Computed values

Task: estimate the r²SCAN result for orthorhombic zinc(II) sulfate [#33].
Answer: r2SCAN electronic dielectric constant 2.72

Task: estimate the r²SCAN result for rhombohedral Sr6YAl(BO3)6 [#148].
Answer: r2SCAN electronic dielectric constant 3.01

Q: What does r²SCAN give for rhombohedral BiZnO3 [#146]?
A: The r2SCAN electronic dielectric constant is 6.46.

Task: estimate the r²SCAN result for monoclinic Mg3Se2S [#9].
Answer: r2SCAN electronic dielectric constant 4.10

Q: What does r²SCAN give for V2W3O14 [Pmmn]?
A: The r2SCAN electronic dielectric constant is 5.71.

Q: What does r²SCAN give for HfSn3O8 [Pmmm]?
A: The r2SCAN electronic dielectric constant is 4.17.

Task: estimate the r²SCAN result for triclinic Sb2AsI9Br6Cl18 [#2].
Answer: r2SCAN electronic dielectric constant 4.96

Q: What does r²SCAN give for NaAcN2H2 [Cm]?
A: The r2SCAN electronic dielectric constant is 4.47.

Q: What does r²SCAN give for monoclinic Zr4O6(OH)4·H2O [#15]?
A: The r2SCAN electronic dielectric constant is 3.94.

Q: What does r²SCAN give for rhombohedral Pb4SF6 [#166]?
A: The r2SCAN electronic dielectric constant is 4.47.

Q: What does r²SCAN give for BeSiP2 [Pna21]?
A: The r2SCAN electronic dielectric constant is 8.71.

Q: What does r²SCAN give for Ca3Mg3TlIn2Si3SbAs2 [P31m]?
A: The r2SCAN electronic dielectric constant is 15.19.

Q: What does r²SCAN give for orthorhombic Rb2CuAs [#63]?
A: The r2SCAN electronic dielectric constant is 5.75.

Q: What does r²SCAN give for Hg3Zn3Se4S2 [P-421m]?
A: The r2SCAN electronic dielectric constant is 7.90.

Task: estimate the r²SCAN result for rhombohedral germanium(II) selenide [#160].
Answer: r2SCAN electronic dielectric constant 24.94

In the lab, Ga2S3 (γ, F-43m) shows an electronic permittivity of 5.8 (298 K, infrared reflectivity).
Q: What does r²SCAN give for tetragonal digallium trisulfide [#82]?
A: The r2SCAN electronic dielectric constant is 5.26.

Task: estimate the r²SCAN result for monoclinic ZnBeAlPN4 [#14].
Answer: r2SCAN electronic dielectric constant 4.54

Task: estimate the r²SCAN result for triclinic Cd3Zn7Al4Se15 [#1].
Answer: r2SCAN electronic dielectric constant 6.17

Task: estimate the r²SCAN result for rhombohedral Na2Ba5Mg3H18 [#148].
Answer: r2SCAN electronic dielectric constant 3.86

Task: estimate the r²SCAN result for fergusonite LuNbO4 [C2/c].
Answer: r2SCAN electronic dielectric constant 4.62

Q: What does r²SCAN give for monoclinic LiC6H4O3N·H2O [#14]?
A: The r2SCAN electronic dielectric constant is 2.77.

Q: What does r²SCAN give for tetragonal Al12C5S8 [#82]?
A: The r2SCAN electronic dielectric constant is 5.76.

When SiO2 (amorphous) is measured, the electronic permittivity is 2.25.
Q: What does r²SCAN give for rutile-type silicon(IV) oxide?
A: The r2SCAN electronic dielectric constant is 3.26.

Task: estimate the r²SCAN result for monoclinic MgSnI4 [#11].
Answer: r2SCAN electronic dielectric constant 4.77

Task: estimate the r²SCAN result for monoclinic ordered Hf0.5Zr0.5O2 [#4].
Answer: r2SCAN electronic dielectric constant 4.70

Task: estimate the r²SCAN result for rhombohedral CoAlO3 [#148].
Answer: r2SCAN electronic dielectric constant 5.53

Task: estimate the r²SCAN result for chalcopyrite In0.5Ga0.5As.
Answer: r2SCAN electronic dielectric constant 12.64

Task: estimate the r²SCAN result for monoclinic Cu6P2Se5S3 [#6].
Answer: r2SCAN electronic dielectric constant 10.47

Q: What does r²SCAN give for orthorhombic strontium tin oxide [#62]?
A: The r2SCAN electronic dielectric constant is 3.98.

Task: estimate the r²SCAN result for stannite Cu2CdSiTe4 [#121].
Answer: r2SCAN electronic dielectric constant 10.76

Q: What does r²SCAN give for orthorhombic trilithium niobate [#31]?
A: The r2SCAN electronic dielectric constant is 3.07.

Task: estimate the r²SCAN result for Hg2Zn2Sn3GeP8 [P-4].
Answer: r2SCAN electronic dielectric constant 12.16